{"compound": "a-HfO₂ with an OH site density of 6.7 sites/nm²", "system": "reaction O-[C3H9Si]* + Hf(OiPr)4 → O-Hf(OiPr)3* + [C3H9Si]OiPr (Hf(OiPr)4 = tetraisopropoxohafnium) at a full inhibitor layer of (dimethylamino)trimethylsilane (bound by SiMe3(NMe2) + H* → SiC3H9* + C2H7N; 2.5 per nm²), 1.19 nm² slab cell, gas phase at 10 Pa", "method": "transition-state theory on ωB97M-V//r²SCAN+rVV10", "remark": "not checked against measurements; crowded by its periodic images; one patch of a glass that a learned potential made; with estimated vibrations", "log₁₀ of the net reaction rate per surface site (s⁻¹) at 150 °C, side reactions ignored": -7.1, "log₁₀ of the net reaction rate per surface site (s⁻¹) at 250 °C, side reactions ignored": -7.2, "log₁₀ of the net reaction rate per surface site (s⁻¹) at 350 °C, side reactions ignored": -7.3}
{"compound": "TiN(100) (clean surface)", "system": "reaction [CH3O]* + Ru(chd)(CO)3 → [CH3O]Ru(chd)(CO)2* + CO (Ru(chd)(CO)3 = tricarbonyl(1,3-cyclohexadiene)ruthenium) at a full inhibitor layer of trimethoxy(propyl)silane (bound by Si(nPr)(OMe)3 → SiC5H13O2* + CH3O*; 1.7 per nm²), less one molecule per cell,, 1.78 nm² slab cell, gas phase at 10 Pa", "method": "transition-state theory on rev-vdW-DF2//r²SCAN+rVV10", "remark": "not checked against measurements; a spectator ligand has slipped on or left its metal; with estimated vibrations", "log₁₀ of the net reaction rate per surface site (s⁻¹) at 150 °C, side reactions ignored": -28.0, "log₁₀ of the net reaction rate per surface site (s⁻¹) at 250 °C, side reactions ignored": -23.2, "log₁₀ of the net reaction rate per surface site (s⁻¹) at 350 °C, side reactions ignored": -19.9}
{"compound": "clean copper (111) surface", "system": "reaction Ru(EtCp)2 → C14H17Ru* + H* (by C-H scission; Ru(EtCp)2 = bis(ethylcyclopentadienyl)ruthenium) at a full inhibitor layer of (dimethylamino)dimethyl(octyl)silane (bound by SiMe2(nOct)(NMe2) → SiC12H28N* + ½ H2; 1.3 per nm²), less one molecule per cell,, 1.48 nm² slab cell, gas phase at 10 Pa", "method": "transition-state theory on r²SCAN+rVV10", "remark": "not checked against measurements; assumes that the H is carried off; with estimated vibrations", "log₁₀ of the net reaction rate per surface site (s⁻¹) at 150 °C, side reactions ignored": -1.3, "log₁₀ of the net reaction rate per surface site (s⁻¹) at 250 °C, side reactions ignored": -0.4, "log₁₀ of the net reaction rate per surface site (s⁻¹) at 350 °C, side reactions ignored": -0.4}
{"compound": "a-SiO₂ with an OH site density of 4.1 sites/nm²", "system": "reaction O-H* + Ta(NtBu)(NMe2)3 → O-Ta(NtBu)(NMe2)2* + HNMe2 (Ta(NtBu)(NMe2)3 = (tert-butylimido)tris(dimethylamido)tantalum) at a full inhibitor layer of (dimethylamino)trimethylsilane (bound by SiMe3(NMe2) + H* → SiC3H9* + C2H7N; 2.8 per nm²), less one molecule per cell,, 1.45 nm² slab cell, gas phase at 10 Pa", "method": "transition-state theory on ωB97M-V//r²SCAN+rVV10", "remark": "not checked against measurements; includes a rearrangement of the surface; one patch of a glass that a learned potential made; the slab has a lower form; with estimated vibrations", "log₁₀ of the net reaction rate per surface site (s⁻¹) at 150 °C, side reactions ignored": 4.1, "log₁₀ of the net reaction rate per surface site (s⁻¹) at 250 °C, side reactions ignored": 3.5, "log₁₀ of the net reaction rate per surface site (s⁻¹) at 350 °C, side reactions ignored": 2.5}
{"compound": "clean ruthenium (0001) surface", "system": "reaction [C2H3O2]* + CoCp2 → C5H5* + [C2H3O2]Co(C5H5)* (CoCp2 = bis(cyclopentadienyl)cobalt) at a full inhibitor layer of acetic acid (bound by AcOH → C2H3O2* + ½ H2; 7.6 per nm²), 1.57 nm² slab cell, gas phase at 10 Pa", "method": "transition-state theory on optB88-vdW//r²SCAN+rVV10", "remark": "not checked against measurements; from a constrained structure, not a true saddle; the final products' energy is unknown; with estimated vibrations", "log₁₀ of the net reaction rate per surface site (s⁻¹) at 150 °C, side reactions ignored": -59.3, "log₁₀ of the net reaction rate per surface site (s⁻¹) at 250 °C, side reactions ignored": -48.2, "log₁₀ of the net reaction rate per surface site (s⁻¹) at 350 °C, side reactions ignored": -40.5}
{"compound": "clean tungsten (110) surface", "system": "reaction HfCl4 → HfCl3* + Cl* at a full inhibitor layer of 1-octanethiol (bound by OctSH → C8H17S* + ½ H2; 6.1 per nm²), less one molecule per cell,, 1.48 nm² slab cell, gas phase at 10 Pa", "method": "transition-state theory on rev-vdW-DF2//r²SCAN+rVV10", "remark": "not checked against measurements; from a constrained structure, not a true saddle; the inhibitors move aside, over an unknown barrier; the product can fall back, so it assumes a further step that takes 1 s; the top may be a constrained point on the way into the layer; with estimated vibrations", "log₁₀ of the net reaction rate per surface site (s⁻¹) at 150 °C, side reactions ignored": -13.9, "log₁₀ of the net reaction rate per surface site (s⁻¹) at 250 °C, side reactions ignored": -13.5, "log₁₀ of the net reaction rate per surface site (s⁻¹) at 350 °C, side reactions ignored": -13.6}